Simulation summary

compound & symmetry & system & theory & remark & result \\
\hline
Ta & P42/mnm & C migration by the interstitial mechanism, in the slowest direction, nearly isotropic & r2SCAN+rVV10 + harmonic transition-state theory on rescaled r2SCAN geometries and vibrations & the same calculation in r2SCAN missed its lab check on diffusivities & common logarithm of the diffusion constant in m² s⁻¹ at 100 °C -20.2; common logarithm of the diffusion constant in m² s⁻¹ at 400 °C -13.8; common logarithm of the diffusion constant in m² s⁻¹ at 800 °C -11.0; Arrhenius activation energy E_a of diffusion at 400 °C 1.03 eV; common logarithm of the diffusion frequency factor D₀ in m²/s at 400 °C -6.1 \\
α-aluminum oxide & R-3c, rhombohedral & interstitial Pt atom, charge -1, spin 1/2, about C1 symmetry, nucleus: Al with 5 O at 1.84 to 1.94 Å, 2.29 Å from the atom with the most spin & HSE06 & this charge is never the stable one; the isotropic part lacks core polarization & principal ²⁷Al hyperfine coupling of smallest magnitude 168 MHz; intermediate-magnitude principal component of A(²⁷Al) 169 MHz; largest-magnitude principal value of the ²⁷Al hyperfine tensor 198 MHz \\
Pd transport along the coincidence interface of Rh(111) with α-Al2O3(0001), Al-terminated & - & 3:1 coincidence cell, rotation angle 30°, Al2O3 strained by -2.2% and -2.2% & r2SCAN & this method missed its lab check; an idealized interface; the cell's two interfaces act on each other across the thin layer & activation enthalpy of diffusion in the [-101] direction, including any defect formation enthalpy 2.55 eV; activation enthalpy of diffusion in the [1-21] direction, including any defect formation enthalpy 2.55 eV; activation energy in the easiest direction minus the bulk value -1.02 eV; activation enthalpy of s·δ·D_gb relative to volume diffusion, lowest-energy direction -1.21 eV \\
amorphous In-Ga-Zn-O (In:Ga:Zn = 3:2:1) & - & Zn atom (bonded to 4 O; 3.06 Å from the defect) at an O vacancy (charge 0; the missing O was bonded to 1 In, 2 Ga and 1 Zn; nearest metals In at 1.6 Å, Ga at 1.6 Å, Ga at 2.7 Å, Zn at 3.1 Å and Ga at 3.2 Å) & HSE06 on r2SCAN geometries & such values missed their lab check; a learned potential made the glass; the structure isn't a minimum in HSE06 & ⁶⁷Zn quadrupolar coupling constant C_Q 39.0 MHz \\